DFT-PBEsol gives Ca-Si divacancy in CaSi2 (R-3m) (remark: not checked against measurements) a binding energy (positive if they attract) (Si vacancy and Ca vacancy) of -0.17 eV.

DFT-PBEsol gives pseudomorphic Rh on Ni(110) (remark: the same calculation in r2SCAN+rVV10 missed its lab check on wetting) an energy per atom to add monolayer 2 from the unstrained bulk metal of 0.36 eV, an energy per atom to add monolayer 3 from the unstrained bulk metal of 0.35 eV and an energy per atom to bury the first monolayer under the substrate's top layer of -0.06 eV.

HISS gives the Pt$_\text{Ga}$ defect in beta-Ga$_{2}$O$_{3}$ (C2/m, #12) (on the Ga site with 6 O neighbours at a mean 2.00 Å, net spin 0 μB at charge +1 and 1 μB at charge 0) (remark: the host also self-traps holes; such values missed their lab check) an emission width at 0 K (hole capture at charge 0) of 0.67 eV.

r²SCAN ΔSCF predicts that a random atom in low-density a-InGaZnO$_{4}$ model with ρ = 5.24 g·cm⁻³ (defect-free) (remark: not checked against measurements; a learned potential made the glass) has a core-level In 3d binding-energy shift (relative to its element's mean in the defect-free film, mean over 16 sites) of -0.04 eV, a core-level In 3d binding-energy shift (relative to its element's mean in the defect-free film, lowest of 16 sites) of -0.52 eV, a core-level In 3d binding-energy shift (relative to its element's mean in the defect-free film, highest of 16 sites) of 0.48 eV, a scatter (1σ) of the core-level In 3d binding-energy shift (over 16 sites) of 0.25 eV, a core-level In 3d binding-energy shift (relative to its element's mean in the defect-free film, mean over the 7 sites where it's bonded to 5 O) of -0.07 eV and a core-level In 3d binding-energy shift (relative to its element's mean in the defect-free film, mean over the 7 sites where it's bonded to 6 O) of -0.06 eV.

ωB97M-V/SMD//B3LYP-D4 predicts that the transition state in the aqueous cleavage of the Sn-O bond of Sn(OH)3-OSn(OH)3 (a cluster model of SnO2) by acid hydrolysis with H3O⁺ (1 further explicit water, etchant at 1 mol/L, hydrolysis; at this point: Sn-O breaks) has a Sn-O Wiberg bond order (bond to the leaving group) of 0.04, an intrinsic atomic orbital charge on the central Sn of 2.02 e and an intrinsic atomic orbital charge on the leaving O of -0.89 e.

HSE06-D3(BJ)//r²SCAN+rVV10 predicts that the reaction O-H* + Hf(NMe2)4 → O-Hf(NMe2)3* + HNMe2 (Hf(NMe2)4 = tetrakis(dimethylamido)hafnium) at a full inhibitor layer of hexamethyldisilazane (bound by SiMe3(NHSiMe3) + H* → SiC3H9* + SiC3H11N; 2.5 per nm²) on amorphous HfO$_{2}$ surface bearing 6.7 OH groups per nm² (1.19 nm² cell) (remark: not checked against measurements; a surface atom is drawn up, over an unknown barrier; one patch of a glass that a learned potential made) has a reaction energy (from the separated reactants to the adsorbed products) of -0.60 eV and a reaction energy (from the separated reactants to the separated products) of -0.22 eV.

HSE06+rVV10 on r²SCAN+rVV10 geometries predicts that one Ir atom on free-standing pristine graphene, at 2% biaxial tension (remark: not checked against measurements) has a barrier to pass through the sheet from where it lands of 7.44 eV.

r²SCAN+rVV10 predicts that Hf$_{0.5}$Zr$_{0.5}$O$_{2}$ (polar orthorhombic Pca2₁) doped with La on 6.25% of the cation sublattice and charge-balanced by vacancies on 1.56% of O sites ((001) film at +2% biaxial strain, one quasi-random Hf15Zr15La2O63 cell, single domain, axis 1 the long one and 3 along the polarization as counted from fluorite) (remark: not checked against measurements) has a piezoelectric constant e33 of -2.12 C/m², a piezoelectric constant e31 of -2.98 C/m², a piezoelectric constant e32 of -2.08 C/m², a piezoelectric constant e15 of -0.66 C/m² and a piezoelectric constant e24 of 0.40 C/m².

LAK on r²SCAN geometries predicts that an O atom (bonded to 2 In and 2 Ga at 2.03 to 2.21 Å) in amorphous In-Ga oxide (In:Ga = 2:1) (defect-free, quenched sample 2) (remark: such values missed their lab check; a learned potential made the glass; the sign means little, as η is near 1) has a quadrupole coupling C_Q of ¹⁷O of -2.80 MHz.

ωB97X-D3(BJ) predicts that gaseous NiCpF (name: (cyclopentadienyl)fluoronickel) has a Ni-C distance (center to ligand) of 2.147 Å, a Ni-F distance of 1.766 Å and a Cp-Ni-F angle of 180 degrees.

DFT (LDA) gives monoclinic (P21/c) ZrO2 with La on 6.25% of the cation sites, Ti on 3.12% of the cation sites and compensating vacancies on 1.56% of the O sites (stress-free, one quasi-random Zr29La2TiO63 cell) a mean static permittivity (at fixed strain) of 20.3, a lowest principal static permittivity (at fixed strain) of 17.2, a middle principal static permittivity (at fixed strain) of 20.8 and a highest principal static permittivity (at fixed strain) of 22.9.

DFT-PBEsol predicts that the (01-16) surface of Ti (P63/mmc) (unreconstructed, vicinal to (0001)) (remark: not checked against measurements) has a work function of 3.93 eV. When Ti (hcp, P63/mmc) is measured, the work function is 4.33 eV.

DFT-r2SCAN predicts that vacancy-mediated nickel diffusion on the rhodium sublattice in Rh (Fm$\bar{3}$m, #225) (path: the lowest for long-range travel) has a migration barrier of 1.58 eV.

RPBE predicts that Cr-doped Cu(100) with 0.25 ML Cr substituted in the surface layer (remark: the added element's arrangement is assumed) has a work function of 4.14 eV.

LAK on r²SCAN geometries predicts that an O atom (neighbours Ga at 1.82 Å (which has 3 O), Zn at 1.91 Å (4 O), Zn at 1.92 Å (4 O); 2.76 Å from the defect) at an O vacancy (charge +1; the missing O was bonded to 2 Ga and 1 Zn; nearest metals Ga at 1.8 Å, Ga at 2.0 Å, Zn at 2.6 Å, Zn at 3.0 Å and Zn at 3.4 Å) in a-Ga-Zn-O (cation ratio Ga:Zn = 1:5) (remark: a learned potential made the glass; this form is never the stable one in HSE06) has a net s spin on the atom (in its PAW sphere) of 0.007 electrons and a net p spin on the atom (in its PAW sphere) of 0.073 electrons.

DFT-r2SCAN gives O-site vacancy in amorphous quaternary In–Ga–Zn–O, In:Ga:Zn = 4:1:1 (174-atom sample no. 3, Fermi level at the conduction band minimum, against ½O2) (remark: a learned potential made the glass; not checked against measurements) a formation energy at the most stable site (charge +2) of 1.72 eV.

scalar-relativistic r²SCAN predicts that a pair of neutral Li and Co atoms in vacuum (lowest electronic state found) has an energy of the next electron configuration found above the lowest (1.6 Å apart) of 0.39 eV, an energy of the next electron configuration found above the lowest (1.8 Å apart) of 0.21 eV and an energy of the next electron configuration found above the lowest (2 Å apart) of 0.12 eV.

DFT-r2SCAN predicts that InP (F$\bar{4}$3m, #216) (in compression along [110], other stresses relaxed) has a volume change (at 0.8% compressive strain) of -0.4 %, a volume change (at 2% compressive strain) of -0.9 %, a volume change (at 4% compressive strain) of -1.9 %, a volume change (at 6% compressive strain) of -3.0 %, a volume change (at 8% compressive strain) of -4.1 % and a volume change (at 10% compressive strain) of -5.3 %.

rev-vdW-DF2 gives isolated Sc atom on a suspended pristine 1H-NbS$_{2}$ monolayer (where it lands) a Bader charge of Sc of 1.60 e, a Hirshfeld moment of Sc of 0.00 μB, a net spin moment of 0 μB, a shortest Sc-S distance of 2.33 Å and a shortest Sc-Nb distance of 3.31 Å.

r²SCAN+rVV10 gives one He atom in amorphous SiO$_{2}$ (densified) (remark: not checked against measurements; the glass is a bond-switching model) a solution energy at the lowest site (from the free gas, negative if bound, median over 5 cells) of -0.03 eV and a solution energy at the lowest site with zero-point energy (from the free gas, negative if bound, median over 5 cells) of -0.01 eV.

ωB97M-V//ωB97X-D3(BJ) predicts that the gas-phase dissociation ZnCl2(NHMe2)⁻ → ZnCl(NHMe2) + Cl⁻ (remark: not checked against measurements) has a dissociation energy at 0 K of 1.53 eV.

transition-state theory on CCSD(T)//PBE0-D3(BJ) predicts that the gas-phase reaction Si3H8 + NH3 → SiH2(SiH3)(NH2) + SiH4 (remark: not checked against measurements; the barrier from the reactants' complex may be much higher) has a log10 of the rate per molecule in s⁻¹ under 100 Pa of the co-reactant (200 °C) of -15.2, a log10 of the rate per molecule in s⁻¹ under 100 Pa of the co-reactant (300 °C) of -12.1 and a log10 of the rate per molecule in s⁻¹ under 100 Pa of the co-reactant (400 °C) of -9.8.

RPBE//rev-vdW-DF2 predicts that the reaction Al(dmap)I2* → AlI2* + dmap* on Al-terminated θ-CuAl2(001) (dmap: 1-dimethylamino-2-propoxide) (remark: DFT didn't follow the whole path) has an activation barrier from the adsorbed reactant of 1.10 eV and an energy of the transition state relative to the gas-phase reactant of 0.48 eV.

DD-r²SCAN gives Ga on Si's site next to a vacancy of Si in diamond cubic Si (Fd-3m) (net spin 1 μB at charge 0 and 2 μB at charge -1) (remark: the spin is unsure; such barriers missed their lab check, and real ones can be far lower) a Marcus capture barrier (electron capture at charge 0) of 0.22 eV and a Marcus capture barrier (hole capture at charge -1) of 0.32 eV.

DFT-PBEsol predicts that the band of the antisymmetric deformation of CH3 bonded to N (12 modes per cell) at the reacting site after the step O-H* + Hf(NMe2)4 → O-Hf(NMe2)3* + HNMe2 on Ge(100)-(2×1) with coadsorbed OH and H (one pair per dimer, all OH along one edge of the dimer row) (1.3 nm² cell) (remark: not checked against measurements; the product may have lower forms) has an infrared intensity (per cell, field normal to the surface) of 24 km/mol.

DFT-r2SCAN gives H on the O site of an amorphous Al$_{2}$O$_{3}$ film stacked between Mo(110) electrodes (8.8 Å from the electrode's outer plane at interface 1, in the amorphous Al2O3, at a site bonded to 3 Al, 8.9×10¹³ per cm²) (remark: one site in one model; the defect moves or rebonds away from this site) a charge state at the electrode's Fermi level of 1 e, a number of Bader electrons that the electrode gains from the defect of 0.33, a Bader charge of the H atom of -0.80 e and a length of the H atom's shortest bond, to Al of 1.6 Å.

ωB97M-V//ωB97X-D3(BJ) gives the gas-phase dissociation HNsBu2⁺ → NsBu2⁺ (rearranged) + H (parent molecule: di-sec-butylamine) (remark: not checked against measurements) a dissociation energy at 0 K of 0.80 eV.

harmonic transition-state theory on rev-vdW-DF2 predicts that the reaction CH3Cl* → CH3* + Cl* on Ru/Si-terminated CsCl-type RuSi(110) (remark: this method missed its lab check on barriers) has a log10 of the forward rate constant in s⁻¹ (200 °C) of 1.2, a log10 of the forward rate constant in s⁻¹ (300 °C) of 3.3, a log10 of the forward rate constant in s⁻¹ (400 °C) of 4.9, a log10 of the backward rate constant in s⁻¹ (300 °C, per site at unit coverages) of -1.8 and a log10 of the reaction probability per collision from the gas (300 °C) of -8.0.

LAK on r²SCAN geometries predicts that an O atom (neighbours Ga at 1.80 Å (which has 3 O), Zn at 2.08 Å (5 O), Zn at 2.13 Å (4 O); 2.07 Å from the defect) at an O vacancy (charge +1; the missing O was bonded to 1 In, 1 Ga and 2 Zn; nearest metals Ga at 1.6 Å, In at 2.1 Å, Zn at 2.2 Å, Zn at 2.9 Å and Zn at 2.9 Å) in amorphous oxide with a metal composition of In:Ga:Zn = 5:1:6 (remark: a learned potential made the glass; it may ionize in a larger cell; this form is never the stable one in HSE06) has a net s spin on the atom (in its PAW sphere) of 0.005 electrons and a net p spin on the atom (in its PAW sphere) of 0.088 electrons.

HISS predicts that Si$_\text{N}$-V$_\text{N}$ in beta-Si$_{3}$N$_{4}$ (on the N site with 3 Si neighbours at a mean 1.73 Å and the N site with 3 Si neighbours at a mean 1.74 Å, net spin 1 μB at charge +1 and 0 μB at charge 0, in a metastable form at charge +1) (remark: such values missed their lab check) has an emission width at 0 K (electron capture at charge +1) of 0.63 eV and an emission width at 0 K (hole capture at charge 0) of 0.55 eV.

r²SCAN+rVV10 predicts that a 5-atom Rh cluster on the bare TiN(100) surface (lowest flat-lying form) has a shortest Rh-Rh distance within the cluster of 2.63 Å, a shortest distance to a surface N atom of 1.93 Å, a net Bader charge on the cluster of -1.55 e, a net Hirshfeld spin moment on the cluster of 0.0 μB and an adhesion energy against the free cluster frozen in this shape (positive if bound) of 12.99 eV.

r²SCAN+SOC gives Ir$_{3}$ZrB$_{4}$ (P6$_{3}$/m, #176) (r2SCAN structure) a product ρλ of resistivity and mean free path (constant mean free path, along a) of 30.5 ×10⁻¹⁶ Ω m², a product ρλ of resistivity and mean free path (constant mean free path, along c) of 12.0 ×10⁻¹⁶ Ω m² and a product ρλ of resistivity and mean free path (constant mean free path, from the conductivity's mean over directions) of 20.1 ×10⁻¹⁶ Ω m².